r2SCAN gives the (1 2 1) surface plane of Sc2Pt3Si5 [Ibam, No. 72] a r2SCAN E_ads(H2S, molecular) of -0.83 eV.